DFT results

Crystal & Symmetry & Method & Result \\
\hline
(1 0 1)-oriented Nb$_{2}$Hf$_{4}$KN$_{9}$ surface & C2 & r2SCAN meta-GGA & surface energy 1.35 J/m² \\
ZrTe & I41md & r2SCAN+rVV10 & shear modulus 58 GPa; Young's modulus 146 GPa \\
Cs2BaZn4Ga4Sb8O32 & P-4 & HSE06 hybrid DFT & computed band gap 3.49 eV \\
(2 1 2)-oriented Ga$_{2}$ZnZr surface & P4/mmm & r2SCAN meta-GGA & work function 4.12 eV \\
ZrSiSe & I4/mmm & r2SCAN+rVV10 & formation energy -1.20 eV per atom \\
Ca4Sb6O13 & Amm2 & HSE06 hybrid DFT & computed least direct gap 2.90 eV; computed band gap with spin-orbit coupling 2.86 eV; density 4.99 g/cm³; energy above competing phases 56 meV/atom \\
Tl3InSn3O12 & P-1 & r2SCAN meta-GGA & net magnetic moment 0.00 μB per atom \\
Mn2ScNbO6 & R3 & r2SCAN+U & largest atomic moment 4.19 μB; magnetisation 0.00 T; lead of parallel spins over the best other order -26 meV per magnetic atom \\
MnFe3AuN4 & Cm & r2SCAN meta-GGA & largest atomic moment 3.04 μB; magnetisation 0.00 T; size of the spin polarisation at Fermi level 0.00 % \\
BiTeOF$_{7}$ & P2$_{1}$ & HSE06 hybrid DFT & computed band gap 4.61 eV \\
RbSbO$_{3}$ & P6$_{3}$22 & HSE06 hybrid DFT & computed band gap 4.57 eV \\
Ge$_{7}$As$_{5}$ & C2/m & r2SCAN meta-GGA & density 3.93 g/cm³; energy above competing phases 15 meV/atom; cohesive energy 3.49 eV/atom \\